{"formula": "Y4InAl", "sg": "P-6m2", "xc": "PBEsol", "density of states within about 0.2 eV of the Fermi level [states/eV per atom]": 1.367, "shear modulus (Hill average) [GPa]": 27.36, "Young's modulus (Hill average) [GPa]": 71.05, "elastic constant C11 [GPa]": 94.09, "elastic constant C12 [GPa]": 61.57, "elastic constant C13 [GPa]": 28.79}
{"formula": "ordered Ba0.75Sr0.25O", "sg": "Pm-3m", "case": "strained +4.5% in shear between [110] and [001]", "xc": "HSE06+BSE", "refractive index at 589 nm with excitons": 2.075}
{"formula": "Ti3Mo2Ge3C8", "sg": "P3m1", "xc": "PET-OMAD-S (machine-learned potential)", "volume [Å³/atom]": 12.5}
{"formula": "BeCd2Zn2Te5", "sg": "Imm2", "xc": "r2SCAN+D3(BJ)-ATM+SOC", "calculated band gap [eV]": 1.41}
{"formula": "BaCF", "sg": "C2/m", "case": "(001) biaxial strain, ε = +2.4%", "xc": "r2SCAN+D3(BJ)-ATM", "energy relative to the unstrained cell [meV/atom]": 5.699, "mean in-plane stress, positive in tension [GPa]": 1.734}
{"formula": "ReCrB2", "sg": "Amm2", "xc": "TPSS", "density of states within about 0.2 eV of the Fermi level [states/eV per atom]": 0.601, "mean Fermi velocity [10⁵ m/s]": 4.287}
{"formula": "Ta2VN3", "sg": "P-62c", "xc": "r²SCAN", "formation energy [eV/atom]": -1.27}
{"formula": "TiMoCu2", "sg": "Imm2", "xc": "PBEsol", "remark": "without LO-TO splitting", "highest zone-center phonon frequency [cm-1]": 243}
{"formula": "Pb3ZnSTe3", "sg": "Amm2", "xc": "PBEsol0", "calculated smallest direct gap [eV]": 1.795}
{"formula": "ordered Mg0.25Cd0.25Zn0.5Te0.25S0.75", "sg": "Cm", "xc": "r²SCAN", "static dielectric constant": 8.9}
{"formula": "Mo2PtNi", "sg": "Pmmm", "xc": "PBEsol", "transverse speed of sound in a polycrystal [km/s]": 2.958, "elastic Debye temperature [K]": 410.1}
{"formula": "ordered Sr0.25Ca0.75S", "sg": "P4/mmm", "xc": "LDA", "calculated smallest direct gap [eV]": 2.188}
{"formula": "BaMgN4", "sg": "C2", "xc": "r²SCAN", "density [g/cm³]": 3.917, "mean distance to the nearest neighbour [Å]": 1.616, "mean distance from Mg to its 10 nearest neighbours [Å]": 2.661}
{"formula": "Na2SrPbCl6", "sg": "R3", "xc": "PBEsol", "remark": "without LO-TO splitting", "highest zone-center phonon frequency [cm-1]": 221}
{"formula": "Zn2Si", "sg": "Immm", "xc": "rVV10", "remark": "doubtful: it relaxed to a cell whose proportions differ from the given one's by over 8%", "density of states within about 0.2 eV of the Fermi level [states/eV per atom]": 0.313, "mean Fermi velocity [10⁵ m/s]": 13.12}
{"formula": "TaW2Ti", "sg": "Imm2", "xc": "optPBE-vdW", "density of states within about 0.2 eV of the Fermi level [states/eV per atom]": 0.952, "mean Fermi velocity [10⁵ m/s]": 4.082}
{"formula": "Li2PbGeS4", "sg": "I-42m", "case": "uniaxially strained by -2.4% along [001]", "xc": "DD-r2SCANH", "calculated smallest direct gap [eV]": 3.536}
{"formula": "Ca2MgNAs", "sg": "P4/mmm", "xc": "WC", "remark": "without LO-TO splitting", "highest zone-center phonon frequency [cm-1]": 545}
{"formula": "ordered Cs0.5K0.5SbS0.5Se1.5", "sg": "P1", "case": "(001) biaxial strain, ε = -2.25%", "xc": "r²SCAN", "lowest optical phonon at the zone centre (negative if imaginary) [cm⁻¹]": 28.74, "mean electronic relative permittivity": 5.294, "long-wavelength refractive index (mean over directions)": 2.301}
{"formula": "HfAuCl6", "sg": "P-1", "xc": "r²SCAN", "remark": "doubtful: it includes the strain energy of another functional's geometry", "formation energy [eV/atom]": -1.37}
{"formula": "HfTeS4", "sg": "C2/m", "xc": "r2SCAN+D3(BJ)", "remark": "doubtful", "mean electron effective mass [m_e]": 0.39}
{"formula": "TiFe5", "sg": "F-43m", "case": "5 GPa", "xc": "r²SCAN", "remark": "doubtful", "volume [Å³/atom]": 12.4}
{"formula": "Cs3F2Cl", "sg": "P-3m1", "xc": "PBEsol", "remark": "doubtful", "hole mass (harmonic mean over directions) [m_e]": 3.794}
{"formula": "ordered Ga0.5Al0.5N", "sg": "Cm", "xc": "DD-r2SCANH", "calculated smallest direct gap [eV]": 5.027}